Computed values

Nb2Co2GaSb [I-42d] was studied in r2SCAN meta-GGA, where its me* in the ab plane equals 0.52 m_e and its conduction-band effective mass along c equals 0.94 m_e.
Within r2SCAN meta-GGA, RhPtCuZn [F-43m] is found to have a wavelength of the dip in R(λ) of 480 nm and a reflectance at the dip minimum of 53 %.
LaMg5Zn2 [Immm] was studied in r2SCAN meta-GGA, where its density of states at the Fermi level equals 0.41 per eV per atom.
Within r2SCAN+U+rVV10, Rb4MnSbCl12 [P4/mmm] is found to have a minimum Mn–Cl interatomic distance of 2.30 Å, a minimum Sb–Cl interatomic distance of 2.38 Å and a minimum Rb–Cl interatomic distance of 3.31 Å.